First-principles data

dibarium silicide (space group Pnma)
functional: r²SCAN
ρ_calc: 4.34 g/cm³
formation energy with respect to competing phases: -42 meV/atom
cohesive energy: 3.36 eV per atom